DFT results

r2SCAN+rVV10 run on atomic H adsorbed on amorphous SiO2 with 4.1 Si-CH3 per nm², coverage 0.69 per nm² (remark: one small patch, and a learned potential made the glass; at best metastable, as a reacted form is lower in r2SCAN+rVV10) finished: smallest interatomic distance between non-bonded adsorbate H and surface H atoms = 2.40 angstrom
r2SCAN+rVV10 run on dicobalt hexacarbonyl tert-butylacetylene adsorbed on Si(111), with one CH3 on each top Si atom, coverage 0.87 per nm², intact finished: smallest interatomic distance between non-bonded adsorbate H and surface H atoms = 2.10 angstrom, largest change in cobalt-cobalt bond length on adsorption = 0.012 angstrom
r2SCAN+rVV10 run on atomic H adsorbed on 4H-SiC(0001), with one OH on each top Si atom, coverage 1.02 per nm² (remark: an idealized termination) finished: smallest interatomic distance between non-bonded adsorbate H and surface H atoms = 2.33 angstrom
r2SCAN+rVV10 run on SiH2(NHtBu)2 adsorbed on Si0.5Ge0.5(100)-(2×1), with one H on each dimer atom, coverage 0.41 per nm², intact (remark: one random arrangement of the alloy) finished: smallest interatomic distance between non-bonded adsorbate H and surface H atoms = 2.11 angstrom